Formula	Space group	System	Theory	σ_true at 10.6% tensile strain [GPa]	σ_true at 11.2% tensile strain [GPa]	σ_true at 12.5% tensile strain [GPa]	σ_true at 15% tensile strain [GPa]
Ru	P6₃/mmc, no. 194	periodically ordered alloy containing 1 Os_Ru per 16 Ru lattice sites, charge-neutral Ru₁₅Os cell with P6̄m2 symmetry, under [0001] uniaxial tensile stress, remaining stresses zero	PBEsol	47.0	46.3	46.7	44.8